Simulation summary

Formula	Space group	System	Functional	Remark	Density of states within about 0.4 eV of the Fermi level [states/eV per atom]
Ti₃CoRu₂Si₃	Amm2	-	HSE06	doubtful: the average over energy may be far from the value at the Fermi level itself, and can even change the other way	0.362
La₆NO₅	C2/m	neutral O-site vacancy (site 1 of 3), 36-atom cell	HISS	-	0.341
Mg₂Ni₃In	P6₃/mmc	neutral Mg antisite on the In site, 36-atom cell	r2SCAN	-	0.659
HfPdGe	P31m	-	r2SCAN	-	0.351